DFT results

3C-SiC (space group F-43m), lanthanum at the carbon position (La$_{C}$) | r²SCAN | r$_{min}$(La–Si), charge state q = +2: 2.53 Å | displacement of La from the lattice site in charge state +2: 0.83 Å | r$_{min}$(La–Si), charge state q = +1: 2.53 Å | displacement of La from the lattice site in charge state +1: 0.81 Å | r$_{min}$(La–Si), charge state q = 0: 2.53 Å | displacement of La from the lattice site in charge state 0: 0.81 Å
zinc-blende GeSi, lanthanum at the germanium position (La$_{Ge}$) | DD-RSH-CAM | r$_{min}$(La–Si), charge state q = +1: 2.79 Å | displacement of La from the lattice site in charge state +1: 1.25 Å | r$_{min}$(La–Si), charge state q = 0: 2.80 Å | displacement of La from the lattice site in charge state 0: 1.23 Å | r$_{min}$(La–Si), charge state q = -1: 2.79 Å | displacement of La from the lattice site in charge state -1: 1.20 Å